Compound, Functional, Shortest bond from adsorbate Rh to surface Rh [Å], Shortest bond from adsorbate F to surface Rh [Å], Rh-F bond length within the adsorbate [Å]
RhF4/Rh(111), rev-vdW-DF2, 2.36, 2.22, 2.01